DFT results

(001)-oriented ordered W0.5Mo0.5 surface (Imma, no. 74), 4.5 Å thin film / PBE (remark: doubtful) / electronic density of states near the Fermi level (within about 0.2 eV): 0.868 states/eV per atom